Computed values

crystal, system, theory, remark, result
"aqueous cleavage of the Si-Ge bond of SiH2-Ge on an edge of a ten-atom cage cut from silicon and capped with H, as on a (100) face, with Si elsewhere (a cluster model of SiGe) by OH⁻", "3 more waters included explicitly, 1 mol dm⁻³ etchant, proceeds directly with no adduct", r²SCAN-D4/SMD//B3LYP-D4, this method missed its lab check; ωB97M-V's barriers for Ge and SiGe are far above those from measured etch rates, "Gibbs energy barrier at 25 °C (largest rise from the reactants or any minimum reached first) 47.9 kJ/mol; log10 of the Eyring rate per bond in s⁻¹ (25 °C, 1 mol/L of etchant) 4.4"
aqueous-phase Ge–O bond scission by F⁻ in the Ge(OH)F2-OSiH3 model cluster for the oxide of SiGe, "extra explicit waters: 3, etchant: 1 M, mechanism: associative, path: alternative to the lowest found", PBE0-D3(BJ)/SMD//B3LYP-D4, this method missed its lab check, Gibbs energy barrier at 25 °C (largest rise from the reactants or any minimum reached first) 35.6 kJ/mol
"NH3-assisted Si(OH)3-NHSi(OH)3 + H2O reaction (aqueous Si–N cleavage, silicon nitride cluster model)", "3 additional explicit water molecules, 1 M etchant, associative mechanism", PBE0-D3(BJ)/SMD//B3LYP-D4, this method missed its lab check; ωB97M-V's Si-N barriers are far below those from measured etch rates, "Gibbs energy barrier at 25 °C (largest rise from the reactants or any minimum reached first) 53.1 kJ/mol; log10 of the Eyring rate per bond in s⁻¹ (25 °C, 1 mol/L of etchant) 3.5"
Ge-O bond breaking by H3PO4(aq) in SiGe modeled as a GeH(SiH3)2-OH cluster, "extra explicit waters: 3, etchant: 1 M, mechanism: associative, path: alternative to the lowest found", ωB97M-V/C-PCM//B3LYP-D4, this method missed its lab check, Gibbs energy barrier at 25 °C (largest rise from the reactants or any minimum reached first) 65.7 kJ/mol
acid-assisted hydrolytic rupture of the Si–F bond in Si(SiH3)3–F (a cluster mimicking halogen-etched silicon) by the H3O⁺ ion in aqueous media, "6 more waters included explicitly, 1 mol dm⁻³ etchant, proceeds directly with no adduct", ωB97M-V/C-PCM//B3LYP-D4, "this method missed its lab check; probably too high, as the hydronium must stay beside the bond", "Gibbs energy barrier at 25 °C (largest rise from the reactants or any minimum reached first) 76.6 kJ/mol; log10 of the Eyring rate per bond in s⁻¹ (25 °C, 1 mol/L of etchant) -0.6"
"aqueous oxidation of the Si-Si bond of SiF-Si at a corner of a ten-atom cage cut from silicon and capped with H, as on a (111) face (a cluster model of silicon) by H2O2 with F⁻", "3 extra explicit H2O, preassociated etchant at 1 mol/L, multistep oxidation", ωB97M-V/SMD//B3LYP-D4, this method missed its lab check, "Gibbs energy barrier at 25 °C (largest rise from the reactants or any minimum reached first) 72.3 kJ/mol; log10 of the Eyring rate per bond in s⁻¹ (25 °C, 1 mol/L of preassociated etchant) 0.1"
the aqueous oxidation of the Si-Si bond of SiF3-SiH2OH (a cluster model of silicon) by HO2⁻, "3 further explicit waters, etchant at 1 mol/L, an alternative to the lowest path found, multistep oxidation", ωB97M-V/SMD//B3LYP-D4, this method missed its lab check, Gibbs energy barrier at 25 °C (largest rise from the reactants or any minimum reached first) 70.4 kJ/mol
the aqueous cleavage of the Ga-As bond of Ga(OH)2(H2O)-AsH2 (a cluster model of GaAs) by HF, "4 further explicit waters, etchant at 1 mol/L, an alternative to the lowest path found, direct path with no adduct", PBE0-D3(BJ)/SMD//B3LYP-D4, "this method missed its lab check; the metal has fewer neighbors than in many solids, so may react far more easily than its film; the metal may hold too few waters; ωB97M-V's barriers on metals are below measured ones", Gibbs energy barrier at 25 °C (largest rise from the reactants or any minimum reached first) 84.9 kJ/mol